Computed values

formula	space group	system	functional	frequency at 50% cumulative lattice thermal conductivity for 100 nm grains [cm^-1]	frequency at 90% cumulative lattice thermal conductivity for 100 nm grains [cm^-1]
rhombohedral Mg2MnCr3S8	R-3m	at T = 600 K	DFT-r2SCAN	71	207
tetragonal SrMnPF	P4/nmm	at T = 300 K	DFT-r2SCAN	90	188
triclinic MgAl2Te2Se2	P1	at T = 600 K	r2SCAN+rVV10	44	97
triclinic Y4CoCr3O12	P-1	at T = 300 K	r2SCAN+U	96	284